Formula & System & Functional & Remark & E$_{ads}$ of the reactant prior to reaction (more negative = stronger binding) [eV] & Product energy with respect to the separated reactants [eV] \\
\hline
α-cristobalite SiO$_{2}$(101) with 4.9 single Si-OH groups per nm² & etch step (*CH2)(*O)2SiF + HCl(g) → (*O)2SiClF + *CH3 (HCl breaking the Si-C back bond; CH2 in place of one of the site's O neighbours), 1.63 nm² cell & r²SCAN+rVV10 & not checked against measurements & -0.48 & 0.17 \\